Computed values

formula & symmetry & system & functional & result \\
\hline
AuHSe & P-1 & - & vdW-DF-C09 & density of states within about 0.2 eV of the Fermi level 0.484 states/eV per atom \\
NiCo3Ge3Si & R3 & biaxially strained by -0.8% in the (10-10) plane & DFT-HSE06 & density of states within about 0.2 eV of the Fermi level 0.277 states/eV per atom; energy relative to the unstrained cell 1.656 meV/atom; mean in-plane stress, positive in tension -2.885 GPa \\
Nb5In2Sn & I4/mmm & - & DFT-r2SCAN & density of states within about 0.2 eV of the Fermi level 0.425 states/eV per atom \\
WNi7 & P-6m2 & - & DFT (LDA) & density of states within about 0.2 eV of the Fermi level 0.918 states/eV per atom \\
NaCuHgSnTe4 & I-4 & - & DFT-PBEsol & density of states within about 0.2 eV of the Fermi level 0.093 states/eV per atom \\
V7Ru & I4/mmm & -4.5% uniaxial strain along [001] & SOGGA11 & density of states within about 0.2 eV of the Fermi level 1.141 states/eV per atom; energy relative to the unstrained cell 18.86 meV/atom; uniaxial stress, positive in tension -9.317 GPa \\
MgTaCu4 & F-43m & biaxially strained by +1.5% in the (001) plane & sX-LDA & density of states within about 0.2 eV of the Fermi level 0.547 states/eV per atom \\
AgPd5AlGa & I4mm & - & DFT-PBEsol & density of states within about 0.2 eV of the Fermi level 0.375 states/eV per atom \\